DFT results

DFT-r2SCAN predicts that orthorhombic TiSi2 (No. 70) (C54 (b < a < c), compression along [100] with the remaining stresses relaxed) (remark: past the first instability in r2SCAN) has a lowest normal-mode frequency of a small supercell at 12% compression strain (center-of-mass translations omitted, negative for an unstable mode) of -0.69 THz, a lowest normal-mode frequency of a small supercell at 14% compression strain (center-of-mass translations omitted, negative for an unstable mode) of -3.69 THz and a lowest normal-mode frequency of a small supercell at 14.8% compression strain (center-of-mass translations omitted, negative for an unstable mode) of -4.77 THz. r²SCAN+rVV10 predicts that N_Se in orthorhombic Sb2Se3 (Wyckoff 4c, CN = 3 (Sb), d_avg = 2.87 Å) has a nearest-neighbour N–Se distance, charge state +4 of 1.75 Å, a displacement of N from the lattice site in charge state +4 of 1.88 Å, a nearest-neighbour N–Sb distance, charge state +1 of 2.06 Å, a displacement of N from the lattice site in charge state +1 of 1.07 Å, a nearest-neighbour N–Sb distance, charge state -1 of 2.11 Å and a displacement of N from the lattice site in charge state -1 of 0.84 Å. r²SCAN on HSE06 geometries predicts that the (Ca_Y–N_O) defect complex in bixbyite Y2O3 (charge -1, spin 1/2, on the Y site with 6 O at a mean 2.28 Å, about C1 symmetry, nucleus: Y with 1 N at 2.27 Å and 5 O at 2.27 to 2.33 Å, 2.27 Å from the atom with the most spin) has a spin density integrated over the atom's Voronoi cell of -0.007 electrons. HSE06 on r²SCAN geometries gives an In atom (with a share of the trapped electrons; neighbours O at 2.14, 2.14, 2.14 and 2.61 Å; nearest metal In at 2.86 Å; 1.62 Å from the defect) at an O vacancy with one H 2.6 Å away (charge -1; as H on metal; the missing O was bonded to 2 In and 2 Zn; the metals nearest to the vacant site are In at 1.6 Å, In at 2.0 Å, Zn at 2.2 Å, Zn at 2.3 Å and Ga at 3.4 Å) in amorphous InGaZnO4 of low density (5.24 g/cm³) (remark: such values missed their lab check, which had only other elements; a learned potential made the glass; metals trap two of the electrons, and in HSE06 such forms are almost never as stable as charge +1) a C_Q(¹¹⁵In) of -360 MHz and an asymmetry parameter of the nuclear quadrupole interaction of 0.38. HSE06+D3(BJ)//r²SCAN+rVV10 gives cluster of 4 Pd atoms on freestanding single-layer MoS2 with one S vacancy per 16 top-layer S sites (minimum-energy configuration found, non-reacted with the surface) (remark: the same calculation in r2SCAN+rVV10 missed its lab check; each separated part has a vacancy of its own; the flat form isn't level) a cluster binding energy per atom vs. separated adatoms on the surface (positive = bound) of -1.34 eV and a fragmentation energy into adsorbed clusters of 2 and 2 atoms of -1.43 eV. r²SCAN+rVV10 gives the reaction Si-H + H2 → Si-H + H2 of one molecule with one Si-H bond in silicon-rich amorphous SiN:H containing 13 at.% hydrogen (modeled as Si52N56H16) (at one 1.49 Å bond picked for a low transition state, with the attacked Si bonded to 1 H, 2 N and 1 Si, and the leaving H to 1 Si) (remark: barely checked against measurements; the glass is a bond-switching model; other bonds change too; probably about 0.2 eV too low, to judge by coupled cluster on molecules) a relative TS energy ΔETS (w.r.t. the gas-phase reactant and guest-free glass) of 1.80 eV and an Ea (from the molecule's lowest state next to the bond) of 1.90 eV. DFT-HSE06 gives the (Ta_Zr–O_i) defect complex in monoclinic ZrO2 (charge 0, spin 1/2, about C1 symmetry, nucleus: Ta with 7 O at 1.94 to 2.31 Å, part of the defect, 3.73 Å from the atom with the most spin) (remark: transition-metal guests' couplings missed their lab check; this charge is never the stable one; the PAW potential made test molecules' isotropic parts too large; the isotropic part lacks core polarization; in a test radical the isotropic part was over 25% off the all-electron value) an isotropic hyperfine coupling constant of ¹⁸¹Ta of -0.68 MHz. B3LYP-D4/C-PCM predicts that the second transition state in the aqueous cleavage of the Ta-O bond of TaO(OH)2-OTaO(OH)2 (a cluster model of Ta2O5) by HF (6 further explicit waters, etchant at 1 mol/L, a path on which the metal first binds the new group; at this point: H transfer) has a Ta–O_LG distance (LG: leaving group) of 2.024 Å and an absolute value of the imaginary frequency of 839 1/cm. DFT-r2SCAN gives a Ga dangling bond (backed by three N) with added NH2 near the interface of Al2O3 on Al0.25Ga0.75N(0001) (0.8 Å into the Al0.25Ga0.75N from its (0001) gallium-face interface with Al2O3 (interface 1)) (remark: one site in one model; the passivant also bonds to other atoms; its depth differs with its charge; this method missed its lab check) an equilibrium N-H bond length, charge state 0 of 1.020 Å, a harmonic wavenumber of the N-H stretching vibration for charge state 0 of 3433 1/cm, an anharmonic ν(N-H), q = 0 of 3283 1/cm, a harmonic N-D stretch wavenumber at charge state 0 of 2509 1/cm and an anharmonic ν(N-D), q = 0 of 2428 1/cm. HSE06 on r²SCAN geometries predicts that a Zn atom (bonded to 4 O; 3.48 Å from the defect) at an O vacancy holding two H (charge 0; as one H on metal and a hydroxyl; the missing O was bonded to 2 In and 1 Ga; nearest metals Ga at 1.9 Å, In at 2.3 Å, In at 2.5 Å, Zn at 3.2 Å and Zn at 3.8 Å) in amorphous In-Ga-Zn oxide (In:Ga:Zn = 5:1:6) (remark: such values missed their lab check; a learned potential made the glass; it may ionize in a larger cell) has a ⁶⁷Zn NQCC (C_Q) of 22.5 MHz. DFT-r2SCAN predicts that the (Si_As–v_Ga) defect complex in GaAs (spin-polarized, total moment 1 μB at charge state -1 and 0 μB at charge state -2) (remark: one charge is never the lowest (negative U); depends on the cell's size; such barriers missed their lab check, and real ones can be far lower) has a classical electron capture barrier at charge -1 from the configuration coordinate diagram of 0.56 eV, a nonradiative electron capture barrier in the Marcus approximation, charge state -1 before capture of 1.19 eV and a Marcus hole-capture barrier, q = -2 of 0.24 eV. DFT-PBEsol predicts that diffusion of the N self-interstitial along the Σ13 (510)[001] symmetric tilt grain boundary in rock-salt TiN (remark: not checked against measurements; may depend on the cell's width) has a ΔEm ([1-50]) of 4.06 eV, a migration barrier along the easiest direction, referenced to bulk of 0.20 eV and a migration barrier in the easiest direction minus the bulk's, plus the segregation energy of -4.10 eV.